Simulation summary

[PET-OMat-S (machine-learned potential)] HfVSi2O7 (C2): volume per atom = 12 Å3/atom
[PBEsol+SOC] CoSr2I6 (C2/m): calculated band-gap energy = 0.0 eV
[r2SCAN] InGeI2Br (Cm): volume per atom = 37 Å3/atom
[AM05] AuGeAs2 (C2/m), at 20 GPa: calculated band-gap energy = 0.0 eV
[vdW-DF3-opt2] Al2Se2Te (Immm) (remark: doubtful): density of electronic states g(E) within roughly 0.2 eV on either side of the Fermi level = 0.365 states/eV per atom
[PBEsol+D3(BJ)] ordered SrBr0.25Cl1.75 (P-43m) (remark: doubtful: it includes the strain energy of another functional's geometry): formation energy per atom = -2.7 eV atom⁻¹
[HSE06] delta′-NbN (remark: without LO-TO splitting): top zone-centre optical mode = 693 cm^-1
[BEEF-vdW] ordered In0.25Ga0.25Al0.5N (C2/m), under 2.5 GPa: calculated Eg^dir = 2.118 eV
[LDA] SrSc2HfO6 (P-3m1) (remark: without LO-TO splitting): top zone-centre optical mode = 814 cm^-1
[PET-OMAD-S (machine-learned potential)] Ca2PtAu5Al4 (Cmmm): Debye temperature derived from elastic moduli = 260.2 K
[rigid-ion Morse (force field)] Ba2SrZn3O6 (C2): speed of sound (shear waves, polycrystal) = 2.291 km s⁻¹, Debye temperature derived from elastic moduli = 300.9 K
[HSE12] InGa3P4 (P3m1): calculated band-gap energy = 2.0 eV